First-principles data

Task: estimate the r²SCAN result for cobalt incorporated on the ruthenium sublattice in Ba₂LaRuO₆ (P1̄, No. 2) (1 in every 4 substituted) (remark: not the ground state).
Answer: total magnetization of the cell 11 μB and maximum atom-resolved spin moment 1.806 μB